Computed values

At the r2SCAN level, Co on Ru's site in B2 RuAl in Pm-3m (remark: not checked against measurements) shows a V_rel of -2.9 Å³, an on-site magnetic moment of the solute of 0.7 μ_B, a defect-induced magnetic moment change ΔM of 0.5 μ_B, a slope of the defect formation energy versus biaxial strain in the (001) plane (tensile positive) of 44 meV/% and a strain derivative of the defect formation energy under uniaxial tension along [100] of 15 meV/%.

According to PBEsol, a C_Si center in fluorite-type CoSi₂ in Fm-3m (remark: not checked against measurements) has a V_rel of -6.6 Å³, a slope of the defect formation energy versus biaxial strain in the (001) plane (tensile positive) of 63 meV/% and a strain derivative of the defect formation energy under uniaxial tension along [100] of 19 meV/%.

At the scalar-relativistic MP2 level, an isolated pair of neutral Ca and Se atoms (lowest electronic state found, relative to the separate atoms) (remark: not checked against measurements) shows an energy relative to the separated atoms at R = 0.4 Å of 2419.0 eV, an energy relative to the separated atoms at R = 0.45 Å of 1732.0 eV, an energy relative to the separated atoms at R = 0.5 Å of 1243.2 eV, an energy relative to the separated atoms at R = 0.6 Å of 693.8 eV, an energy relative to the separated atoms at R = 0.7 Å of 425.5 eV and an energy relative to the separated atoms at R = 0.8 Å of 275.7 eV.

At the RPBE//rev-vdW-DF2 level, acac ligand detachment from Rh(acac)3* to give Rh(acac)2* + acac* on Rh(111) with O preadsorbed at 5.1 × 10¹⁴ atoms/cm² (1.57 nm² cell, acac: acetylacetonate) (remark: any barrier to entering the layer is left out; DFT didn't follow the whole path) shows a transition-state level on the energy profile, with the gas-phase reactant as zero of 3.72 eV.

According to transition-state theory on optB88-vdW//r2SCAN+rVV10, MoOCl4 adsorbed on TiN(111), with a full layer of O in the places of the next N, and H on one O in three (0.93 nm² cell, gas at 10 Pa) (remark: not checked against measurements; includes a rearrangement of the surface) has a log₁₀ of the equilibrium fractional surface coverage of the undissociated molecule at 250 °C, reactions excluded of 0.0.

At the HSE06 level, an O vacancy in amorphous In-Ga-Zn oxide (In:Ga:Zn = 10:1:1) (mean over 8 sites with 3 In around the O site) (remark: a learned potential made the glass; probably too shallow; leaves out levels buried in the valence band; some of its traps are shallow in r2SCAN, and may ionise in a larger cell) shows an occupied defect Kohn–Sham eigenvalue relative to the CBM, charge 0 of -0.79 eV.

At the transition-state theory on rev-vdW-DF2//r2SCAN+rVV10 level, Mo(C6H6)2 adsorbed on amorphous WO₃ with 4.1 OH/nm² (model of the native oxide on W) (surface cell area 1.46 nm², p = 10 Pa) (remark: not checked against measurements; a structure isn't fully relaxed; an electron probably moves on adsorption; may be too low, as electrons probably enter the slab's coarsely sampled conduction band; one patch of a glass that a learned potential made; the adsorbed molecule is an ion) shows a log₁₀ of the equilibrium fractional surface coverage of the undissociated molecule at 250 °C, reactions excluded of -1.7.

At the r2SCAN+rVV10 level, N on S's site in 2H-MoS2 in P63/mmc shows a net atomic charge of N from Bader analysis, defect charge state 0 of -1.13 e and a net atomic charge of N from Bader analysis, defect charge state -1 of -1.17 e.

According to r2SCAN+rVV10//rev-vdW-DF2, Ru(PF₃)₅ adsorbed on Ru(0001) with an O precoverage of 7.5 nm⁻² (slab cell with a surface area of 1.59 nm²) (remark: the same calculation in rev-vdW-DF2 missed its lab check on clean surfaces) has an adsorption energy E_ads (negative = bound) of -0.98 eV and an adsorption energy relative to that on the clean surface (positive = destabilized) of -0.20 eV.

At the ωB97M-V//ωB97X-D3(BJ) level, the gas-phase dissociative ionization e⁻ + MoOCl → MoO⁺ + Cl + 2 e⁻ (remark: not checked against measurements; a ground state's spin is unsure) shows a thermochemical threshold at 0 K of 12.27 eV.

At the transition-state theory on r2SCAN+rVV10 level, the reaction Mo(CO)6 → Mo(CO)5* + CO* at a full inhibitor layer of aniline (bound by aniline → C6H6N* + ½ H2; 2.6 per nm²) on Mo (110), bare (surface cell area 1.54 nm², p = 10 Pa) (remark: not checked against measurements; with estimated vibrations) shows a log10 of the net turnover frequency in s⁻¹ at 150 °C, neglecting competing reactions of -12.5, a log10 of the net turnover frequency in s⁻¹ at 250 °C, neglecting competing reactions of -10.8 and a log10 of the net turnover frequency in s⁻¹ at 350 °C, neglecting competing reactions of -9.6.

At the HSE06 ΔSCF on r2SCAN geometries level, an In atom (neighbours O at 2.09, 2.14, 2.19, 2.19, 2.29 and 2.32 Å; nearest metal Zn at 2.93 Å) in amorphous InGaZnO₄ generated with a cooling rate of 3 K/ps (pristine, quenched model 5) (remark: not checked against measurements; a learned potential made the glass) shows an In 3d core-level shift (CLS) from the mean In binding energy in the pristine film of -0.08 eV.

At the r2SCAN+rVV10 level, Pca2₁ HfO₂ with 6.25% C on the cation sites (zero external stress, single Hf₃₀C₂O₆₄ SQS cell, lowest-lying free (unconstrained) switching path found, 32-f.u. cell) (remark: not checked against measurements) shows a polarization reversal barrier of 53.7 meV per formula unit.

According to ωB97M-V//ωB97X-D3(BJ), the gas-phase dissociative ionization e⁻ + Sn(CH2SiMe3)Cl3 → SnCl3⁺ + CH2SiMe3 + 2 e⁻ (remark: not checked against measurements) has a thermochemical threshold at 0 K of 11.70 eV.

According to PBE0-D3(BJ)//ωB97X-D3(BJ), the ZnBr⁺ + F + 2e⁻ channel in electron ionization of gaseous ZnFBr (remark: not checked against measurements) has a thermochemical threshold at 0 K of 13.68 eV.

At the r2SCAN+rVV10 level, the reaction Cu* + 2 Cl* + H2(g) → Cu vacancy + CuHCl(g) + HCl(g) at a top Cu atom (originally bonded to 4 Cl) on (001) facet of CuCl₂ (1.67 nm² slab cell) (remark: this method missed its lab check on which materials etch; a lower magnetic state may exist) shows an overall ΔE per removed atom of 4.83 eV.